We ran Boltzmann equation in r2SCAN, with Zn's mass set to 200.6 on ordered Cd$_{0.8}$Zn$_{0.2}$S (space group R3m) (temperature: 300, mass of: Zn, mass: 200.6) and found that its share of the lattice thermal conductivity that is tunnelling between modes at 300 K by the Boltzmann equation in r2SCAN, with one element's mass changed is 2.04 %, its share of the heat-carrying phonons' scattering that is by four-phonon collisions at 300 K by the Boltzmann equation in r2SCAN, with one element's mass changed is 23.3 %, its free path beyond which half of the heat is carried at 300 K by the Boltzmann equation in r2SCAN, with one element's mass changed is 74.8 nm, its lattice thermal conductivity along a at 300 K by the Boltzmann equation in r2SCAN, with one element's mass changed is 6.47 W/(m K), its lattice thermal conductivity along b at 300 K by the Boltzmann equation in r2SCAN, with one element's mass changed is 6.47 W/(m K) and its lattice thermal conductivity along c at 300 K by the Boltzmann equation in r2SCAN, with one element's mass changed is 5.42 W/(m K).